{"compound": "CCHCHCO on O-precovered Rh(111) (6.0 O/nm²)", "system": "1.01 nm² surface supercell", "method": "rev-vdW-DF2", "remark": "the layer rearranges into a higher form than its reference, and a lower one may exist", "net Bader charge on the adsorbate [e]": -0.38, "work function change on adsorption [eV]": -0.82, "highest harmonic wavenumber of the adsorbate [cm-1]": 3101}
{"compound": "Si:Sn (Fd-3m, [Sn] = 7.7×10²⁰ cm⁻³, 1.56% of Si sites)", "system": "periodic charge-neutral doping, pristine r2SCAN lattice constants", "method": "r²SCAN", "remark": "not checked against measurements", "calculated change in the band gap from the dopants' lattice strain alone [eV]": 0.016}